Calculated properties

Within optB88-vdW//r²SCAN+rVV10, the reaction [C2H3O2]* + HfCpCl3 → Cl* + [C2H3O2]Hf(C5H5)Cl2 (HfCpCl3 = trichloro(cyclopentadienyl)hafnium) at a full inhibitor layer of acetic acid (bound by AcOH + OH* → C2H3O2* + H2O; 3.4 per nm²), less one molecule per cell, on amorphous SiO2 film surface with an areal OH density of 4.1/nm² (simulation cell cross-section 1.45 nm²) (remark: not checked against measurements; an unconfirmed saddle; one patch of a glass that a learned potential made; the slab has a lower form) is found to have a saddle-point energy relative to the isolated reactants of -0.03 eV and a transition-state energy relative to the adsorbed state of 0.99 eV.

an adlayer of atomic F on Ni/Si-terminated NiSi(111) (1.16 nm² cell) was studied in rev-vdW-DF2 (remark: not checked against measurements; the surface itself rearranges; may be far too high, as forms that rebuild the surface were set aside), where its E_f per adsorbate at 13.8 nm⁻² (average, referenced to F2(g)) equals -3.70 eV.